Computed values

| formula | space group | case | method | result |
|---|---|---|---|---|
| FeRuO4 | P21/c | 99Ru Mössbauer parameters | r2SCAN | isomeric shift of ruthenium referred to Ru metal 0.03 mm/s; Ru quadrupole coupling constant -0.43 mm/s; Vzz at the Ru nucleus -5.59 ×10²¹ V/m²; EFG asymmetry parameter η at the Ru site 0.31 |
| U2Ru3Be | R-3m | 99Ru Mössbauer parameters | r2SCAN | isomeric shift of ruthenium referred to Ru metal 0.05 mm/s; Ru quadrupole coupling constant 1.49 mm/s; Vzz at the Ru nucleus 19.2 ×10²¹ V/m²; EFG asymmetry parameter η at the Ru site 0.41 |
| Ru2Ga13 | P-1 | 99Ru Mössbauer parameters | r2SCAN | isomeric shift of ruthenium referred to Ru metal -0.51 mm/s; Ru quadrupole coupling constant -0.17 mm/s; Vzz at the Ru nucleus -2.17 ×10²¹ V/m²; EFG asymmetry parameter η at the Ru site 0.38 |
| SrLaRu2Si2 | P4mm | 99Ru Mössbauer parameters | r2SCAN | isomeric shift of ruthenium referred to Ru metal -0.28 mm/s; Ru quadrupole coupling constant 0.53 mm/s; Vzz at the Ru nucleus 6.91 ×10²¹ V/m²; EFG asymmetry parameter η at the Ru site 0.21 |
| Ti2RuPt | Cmcm | 99Ru Mössbauer parameters | r2SCAN | isomeric shift of ruthenium referred to Ru metal -0.06 mm/s; Ru quadrupole coupling constant 0.10 mm/s; Vzz at the Ru nucleus 1.30 ×10²¹ V/m²; EFG asymmetry parameter η at the Ru site 0.41 |
| TlAgRuF6 | C2 | 99Ru Mössbauer parameters | r2SCAN | isomeric shift of ruthenium referred to Ru metal -0.35 mm/s; Ru quadrupole coupling constant 1.86 mm/s; Vzz at the Ru nucleus 24.0 ×10²¹ V/m²; EFG asymmetry parameter η at the Ru site 0.14 |
| RuPd7 | Fm-3m | 99Ru Mössbauer parameters | r2SCAN | isomeric shift of ruthenium referred to Ru metal -0.27 mm/s; Ru quadrupole coupling constant 0.09 mm/s; Vzz at the Ru nucleus 1.13 ×10²¹ V/m²; EFG asymmetry parameter η at the Ru site 0.00 |
| TlCu2RuCl8 | P-1 | 99Ru Mössbauer parameters | r2SCAN+rVV10 | isomeric shift of ruthenium referred to Ru metal -0.42 mm/s; Ru quadrupole coupling constant 0.94 mm/s; Vzz at the Ru nucleus 12.1 ×10²¹ V/m²; EFG asymmetry parameter η at the Ru site 0.14 |
| Ru2TaSn | I4/mmm | 99Ru Mössbauer parameters | r2SCAN | isomeric shift of ruthenium referred to Ru metal -0.43 mm/s; Ru quadrupole coupling constant 0.10 mm/s; Vzz at the Ru nucleus 1.29 ×10²¹ V/m²; EFG asymmetry parameter η at the Ru site 0.00 |
| Ca3Ru4Si4 | I-43m | 99Ru Mössbauer spectrum | r2SCAN | isomeric shift of ruthenium referred to Ru metal -0.26 mm/s; Ru quadrupole coupling constant -0.41 mm/s; Vzz at the Ru nucleus -5.34 ×10²¹ V/m²; EFG asymmetry parameter η at the Ru site 0.00 |
| C26H28Cl2N4O2RuS2 | C2 | 99Ru Mössbauer parameters | r2SCAN+rVV10 | isomeric shift of ruthenium referred to Ru metal -0.37 mm/s; Ru quadrupole coupling constant -0.47 mm/s; Vzz at the Ru nucleus -6.12 ×10²¹ V/m²; EFG asymmetry parameter η at the Ru site 0.19 |
| VFeRuIr | Pmmm | 99Ru Mössbauer parameters | r2SCAN | isomeric shift of ruthenium referred to Ru metal -0.03 mm/s; Ru quadrupole coupling constant 0.47 mm/s; Vzz at the Ru nucleus 6.07 ×10²¹ V/m²; EFG asymmetry parameter η at the Ru site 0.96 |
| BaRu2Si2 | Fddd | 99Ru Mössbauer parameters | r2SCAN | isomeric shift of ruthenium referred to Ru metal -0.25 mm/s; Ru quadrupole coupling constant 0.55 mm/s; Vzz at the Ru nucleus 7.07 ×10²¹ V/m²; EFG asymmetry parameter η at the Ru site 0.51 |
| Ca3Ru4Sn4 | I-43m | 99Ru Mössbauer parameters | r2SCAN | isomeric shift of ruthenium referred to Ru metal -0.40 mm/s; Ru quadrupole coupling constant -0.30 mm/s; Vzz at the Ru nucleus -3.82 ×10²¹ V/m²; EFG asymmetry parameter η at the Ru site 0.00 |
| RuPd2Pt8 | C2/m | 99Ru Mössbauer parameters | r2SCAN | isomeric shift of ruthenium referred to Ru metal -0.39 mm/s; Ru quadrupole coupling constant -0.10 mm/s; Vzz at the Ru nucleus -1.23 ×10²¹ V/m²; EFG asymmetry parameter η at the Ru site 0.10 |
| Y3RuB7 | Cmcm | 99Ru Mössbauer parameters | r2SCAN | isomeric shift of ruthenium referred to Ru metal -0.18 mm/s; Ru quadrupole coupling constant -0.12 mm/s; Vzz at the Ru nucleus -1.54 ×10²¹ V/m²; EFG asymmetry parameter η at the Ru site 0.26 |
| La3Ru | Pnma | 99Ru Mössbauer parameters | r2SCAN | isomeric shift of ruthenium referred to Ru metal 0.11 mm/s; Ru quadrupole coupling constant 1.07 mm/s; Vzz at the Ru nucleus 13.8 ×10²¹ V/m²; EFG asymmetry parameter η at the Ru site 0.38 |
| Co3RuGa4 | Pmmm | 99Ru Mössbauer spectrum | r2SCAN | isomeric shift of ruthenium referred to Ru metal -0.55 mm/s; Ru quadrupole coupling constant -0.12 mm/s; Vzz at the Ru nucleus -1.49 ×10²¹ V/m²; EFG asymmetry parameter η at the Ru site 0.46 |
| ScRu2Si | Fm-3m | 99Ru Mössbauer parameters | r2SCAN | isomeric shift of ruthenium referred to Ru metal -0.46 mm/s; Ru quadrupole coupling constant 0.00 mm/s |
| Ru2RhAl3 | P4/mmm | 99Ru Mössbauer parameters | r2SCAN | isomeric shift of ruthenium referred to Ru metal -0.40 mm/s; Ru quadrupole coupling constant 0.08 mm/s; Vzz at the Ru nucleus 1.03 ×10²¹ V/m²; EFG asymmetry parameter η at the Ru site 0.00 |
| LaRuRhAs2 | I-4m2 | 99Ru Mössbauer spectrum | r2SCAN | isomeric shift of ruthenium referred to Ru metal -0.54 mm/s; Ru quadrupole coupling constant -0.02 mm/s; Vzz at the Ru nucleus -0.23 ×10²¹ V/m²; EFG asymmetry parameter η at the Ru site 0.00 |
| RuAl5 | P-62m | 99Ru Mössbauer parameters | r2SCAN | isomeric shift of ruthenium referred to Ru metal -0.43 mm/s; Ru quadrupole coupling constant -0.03 mm/s; Vzz at the Ru nucleus -0.44 ×10²¹ V/m²; EFG asymmetry parameter η at the Ru site 0.00 |
| TiRuGa | I4mm | 99Ru Mössbauer spectrum | r2SCAN | isomeric shift of ruthenium referred to Ru metal -0.33 mm/s; Ru quadrupole coupling constant -0.64 mm/s; Vzz at the Ru nucleus -8.21 ×10²¹ V/m²; EFG asymmetry parameter η at the Ru site 0.00 |
| YRuAl | Pnma | 99Ru Mössbauer spectrum | r2SCAN | isomeric shift of ruthenium referred to Ru metal 0.02 mm/s; Ru quadrupole coupling constant -0.42 mm/s; Vzz at the Ru nucleus -5.40 ×10²¹ V/m²; EFG asymmetry parameter η at the Ru site 0.38 |
| NbCoRuIn | F-43m | 99Ru Mössbauer parameters | r2SCAN | isomeric shift of ruthenium referred to Ru metal -0.24 mm/s; Ru quadrupole coupling constant -0.04 mm/s; Vzz at the Ru nucleus -0.58 ×10²¹ V/m²; EFG asymmetry parameter η at the Ru site 0.00 |
| Zr6RuZn | I4/mmm | 99Ru Mössbauer parameters | r2SCAN | isomeric shift of ruthenium referred to Ru metal 0.13 mm/s; Ru quadrupole coupling constant -0.13 mm/s; Vzz at the Ru nucleus -1.63 ×10²¹ V/m²; EFG asymmetry parameter η at the Ru site 0.00 |
| La2RuPt3Ge4 | P-4m2 | 99Ru Mössbauer parameters | r2SCAN | isomeric shift of ruthenium referred to Ru metal -0.53 mm/s; Ru quadrupole coupling constant -0.35 mm/s; Vzz at the Ru nucleus -4.46 ×10²¹ V/m²; EFG asymmetry parameter η at the Ru site 0.00 |
| CoNi14Ru | Amm2 | 99Ru Mössbauer parameters | r2SCAN | isomeric shift of ruthenium referred to Ru metal 0.05 mm/s; Ru quadrupole coupling constant 0.04 mm/s; Vzz at the Ru nucleus 0.48 ×10²¹ V/m²; EFG asymmetry parameter η at the Ru site 0.98 |
| Nb5Mo4Ru | P4/mmm | 99Ru Mössbauer parameters | r2SCAN | isomeric shift of ruthenium referred to Ru metal -0.02 mm/s; Ru quadrupole coupling constant -0.42 mm/s; Vzz at the Ru nucleus -5.47 ×10²¹ V/m²; EFG asymmetry parameter η at the Ru site 0.00 |
| Sr4SnRuO8 | P4/mmm | 99Ru Mössbauer parameters | r2SCAN | isomeric shift of ruthenium referred to Ru metal -0.33 mm/s; Ru quadrupole coupling constant -0.50 mm/s; Vzz at the Ru nucleus -6.48 ×10²¹ V/m²; EFG asymmetry parameter η at the Ru site 0.00 |
| Gd2RuOsP2O2 | P-4m2 | 99Ru Mössbauer spectrum | r2SCAN | isomeric shift of ruthenium referred to Ru metal -0.40 mm/s; Ru quadrupole coupling constant 0.46 mm/s; Vzz at the Ru nucleus 5.88 ×10²¹ V/m²; EFG asymmetry parameter η at the Ru site 0.00 |
| RuRh6Zn | P4/mmm | 99Ru Mössbauer parameters | r2SCAN | isomeric shift of ruthenium referred to Ru metal -0.08 mm/s; Ru quadrupole coupling constant -0.03 mm/s; Vzz at the Ru nucleus -0.34 ×10²¹ V/m²; EFG asymmetry parameter η at the Ru site 0.00 |